With SCAN+rVV10, we obtain for tetragonal CaO₆Sn₂Sr (space group No. 123) (on the lattice of BaCaSn2O6) a theoretical smallest direct gap of 2.100 eV. Measurements on Bi2O3 (P-421c) find a band gap of 2.58 eV (β, tetragonal). With r²SCAN, we obtain for Bi2O3 (space group P-421c) a theoretical smallest direct gap of 2.021 eV. With r²SCAN, we obtain for rhombohedral Al₃O₇P (space group No. 160) a theoretical smallest direct gap of 6.413 eV. Calculations on monoclinic C₇H₄F₂Se (space group No. 11) (at 0.5 GPa) with LDA yield a theoretical smallest direct gap of 1.186 eV.